DFT results

compound & symmetry & system & theory & result & experiment \\
\hline
wurtzite BeO(11-20) slab & - & 10.8 Å thin film & SCAN & computed electronic band gap 6.82 eV & bulk BeO (P63mc): band gap = 10.6 eV \\
Ga$_2$InP$_3$(010) slab & No. 44 & 11.8 Å thin film & LDA & electron affinity 4.56 eV & - \\